| crystal | symmetry | method | result |
|---|---|---|---|
| KCr3F9 | Amm2 | r2SCAN+U | magnetization 0.62 T; spin polarization P at the Fermi energy 100 % |
| Cs2MnNbSe4 | Fddd | r2SCAN+rVV10 | magnetization 0.17 T |
| La2Al2Ge | Cmcm | r²SCAN | magnetization 0.049 T; spin polarization P at the Fermi energy 16 % |
| Ti2CoB2 | Cmmm | r²SCAN | magnetization 0.24 T; spin polarization P at the Fermi energy 52 % |
| CoNiRh4Ga2 | P4/mmm | r²SCAN | magnetization 0.56 T; spin polarization P at the Fermi energy -57 % |
| Na3Pu2Cl8 | C2/m | r2SCAN+rVV10 | magnetization 0.36 T |
| BaFeCr2O8 | C2/m | r2SCAN+U | magnetization 0.26 T |
| LiFeBO3 | P1 | r2SCAN+U | magnetization 0.26 T |
| Sr3NiInO6 | P21/c | r2SCAN+U | magnetization 0.078 T |
| CsNaWF6 | P-31c | r2SCAN+U | magnetization 0.13 T |
| ScNi2Si3 | I4/mmm | r²SCAN | magnetization 0.049 T; spin polarization P at the Fermi energy -4 % |
| HfNiRuGa | F-43m | r²SCAN | magnetization 0.12 T; spin polarization P at the Fermi energy -17 % |
| NiCoAs2S2 | P21 | r²SCAN | magnetization 0.13 T; spin polarization P at the Fermi energy 100 % |
| Nb3WFe8 | P3m1 | r²SCAN | magnetization 1.35 T; spin polarization P at the Fermi energy 36 % |
| Cs2AcPuS4 | P2/m | r2SCAN+rVV10 | magnetization 0.22 T |
| K3NpO2F5 | I41/a | r2SCAN+U | magnetization 0.063 T |
| Cs2AgPdO4 | Amm2 | r²SCAN | magnetization 0.060 T |
| AgPu4O12 | P-1 | r2SCAN+U | magnetization 0.46 T |
| Sc2MgZr5 | Amm2 | r²SCAN | magnetization 0.063 T; spin polarization P at the Fermi energy -16 % |
| CuAmOSe | P4/nmm | r²SCAN | magnetization 1.02 T; spin polarization P at the Fermi energy 100 % |
| La6PdAu2 | P21/c | r²SCAN | magnetization 0.049 T; spin polarization P at the Fermi energy 3 % |
| Na3LaPu2Te6 | C2/m | r2SCAN+rVV10 | magnetization 0.29 T |
| EuRuB4 | Pbam | r²SCAN | magnetization 1.16 T; spin polarization P at the Fermi energy 62 % |
| LiCrP2Se6 | C2 | r2SCAN+rVV10 | magnetization 0.15 T |